| Crystal | Space group | System | Functional | Remark | Result |
|---|---|---|---|---|---|
| IrPt2S6 | C2/m | - | r2SCAN+SOC | - | average DOS within approximately ±0.2 eV of the Fermi level 0.420 states/eV per atom |
| orthorhombic TiRb$_2$F$_5$(010) | #71 | 9.5-Å-thick slab | r2SCAN+D3(BJ)-ATM | - | average DOS within approximately ±0.2 eV of the Fermi level 0.163 states/eV per atom; spin polarization near the Fermi level 99.95 %; maximum local spin moment 0.964 μB |
| monoclinic MoTa$_2$Ge$_2$Si$_4$(001) | #5 | 6.6-Å-thick slab | HISS+SOC | - | average DOS within approximately ±0.2 eV of the Fermi level 0.512 states/eV per atom |
| tetragonal Rh$_2$WMg(110) | #123 | 10.1-Å-thick slab | HISS | - | average DOS within approximately ±0.2 eV of the Fermi level 0.436 states/eV per atom |
| L12 TiAl3 | Pm-3m | (111) surface, 9.1 Å film | GGA-PBEsol | - | average DOS within approximately ±0.2 eV of the Fermi level 0.424 states/eV per atom |
| Ta4NbMo5 | P4/mmm | (110) surface, 9.0 Å film | r2SCAN+SOC | doubtful | average DOS within approximately ±0.2 eV of the Fermi level 0.731 states/eV per atom |
| PdAuAgIn | I-4m2 | - | GGA-PBEsol | - | average DOS within approximately ±0.2 eV of the Fermi level 0.387 states/eV per atom; average electron speed at the Fermi level 9.072 10⁵ m/s |
| tetragonal AlInMg | #129 | - | PBEsol+SOC | - | average DOS within approximately ±0.2 eV of the Fermi level 0.476 states/eV per atom |
| rhombohedral CuAgCo$_2$(11$\bar{2}$0) | #160 | 3.9-Å-thick slab | GGA-PBEsol | - | average DOS within approximately ±0.2 eV of the Fermi level 0.722 states/eV per atom; spin polarization near the Fermi level -59.79 %; maximum local spin moment 1.906 μB |
| tetragonal GaTi$_3$N(100) | #127 | 8.5-Å-thick slab | DFT-LDA | - | average DOS within approximately ±0.2 eV of the Fermi level 1.072 states/eV per atom |
| BaMg2AgSi | I4mm | (100) surface, 9.1 Å film | HSEsol | - | average DOS within approximately ±0.2 eV of the Fermi level 0.387 states/eV per atom |
| tetragonal Bi$_4$Y$_5$S(001) | #87 | 6.1-Å-thick slab | HSE03 | doubtful | average DOS within approximately ±0.2 eV of the Fermi level 0.328 states/eV per atom |
| tetragonal AgSr$_4$(001) | #87 | 4.0-Å-thick slab | GGA-PBEsol | doubtful | average DOS within approximately ±0.2 eV of the Fermi level 0.868 states/eV per atom |
| trigonal TaHf$_2$C$_2$N(11$\bar{2}$0) | #156 | 8.0-Å-thick slab | HSE12s | - | average DOS within approximately ±0.2 eV of the Fermi level 0.306 states/eV per atom |
| In$_4$Ni$_4$Ca$_3$ | - | (001) thin film, film thickness ~8 Å, plane indexed on the ordered lattice | DFT-LDA | - | average DOS within approximately ±0.2 eV of the Fermi level 0.762 states/eV per atom |
| monoclinic ordered AgBr$_{0.5}$Cl$_{1.5}$ | #6 | freestanding sheet, 1 ML | HSE06+D3(BJ) | - | average DOS within approximately ±0.2 eV of the Fermi level 0.928 states/eV per atom |